DFT results

orthorhombic ZrMo$_{5}$ (Cmmm)
functional: PET-OMAD-S (machine-learned potential)
volume per atom: 16.1 Å^3/atom

tetragonal Sc$_{2}$ZnIn (P4/mmm)
functional: rMS-RPBEl
volume per atom: 20.8 Å^3/atom

monoclinic Ta$_{3}$Nb$_{3}$As$_{3}$Sb$_{2}$P (C2)
functional: r2SCAN
D$_{calc}$: 9.904 g/cm^3
mean nearest-neighbour distance: 2.612 Å
a: 4.994 Å
lattice parameter b: 11.88 Å
unit-cell edge length c: 7.855 Å
cell angle beta (conventional cell): 108.2 degrees

trigonal In$_{4}$Ga$_{2}$Sb$_{3}$As$_{3}$ (P3m1)
functional: r2SCAN
remark: without LO-TO splitting
top zone-centre optical mode: 224 cm⁻¹